Computed values

Task: estimate the optB88-vdW result for HfS2Se2Sn [P3m1, no. 156] (P = 1 GPa).
Answer: V/N 24 Å^3/atom

Q: What does rSCAN give for BaO6SrTiZr [Pmm2, no. 25] (+4.5% equibiaxial strain in (001), other strain components zero)?
A: The average electron effective mass is 0.92 m_e.

Task: estimate the PBEsol result for AgCl [P63mc].
Answer: elastic stiffness coefficient c33 38.51 GPa and elastic stiffness coefficient c44 1.84 GPa

Task: estimate the PBEsol result for Si5C4Ge [R3m] (at 4 GPa) (remark: doubtful: the cell's symmetry or starting geometry may have kept it from a lower structure).
Answer: density of electronic states g(E) within roughly 0.2 eV on either side of the Fermi level 0.229 states/eV per atom

Q: What does PBE give for PdPtSi2 [Pmc2_1, no. 26] (biaxial ε∥ = -1%, (001) plane)?
A: The total energy per atom referenced to zero strain is 2.630 meV per atom and the avg. in-plane stress (+ = tension) is -2.525 GPa.

Q: What does PW91 give for AsGaInN [R3m, no. 160] (ε_[0001] = +2%, uniaxial)?
A: The calculated band gap is 0.0 eV.

Q: What does PBEsol give for Ta3NbO10 [Amm2] (+1.6% biaxial strain in the (001) plane)?
A: The V/N is 18 Å^3/atom.

Q: What does HSE06@PBE give for Sn3GeSe4 [Pm] (+1% biaxial strain in the (001) plane, other dimensions held)?
A: The calculated band gap is 1.1 eV.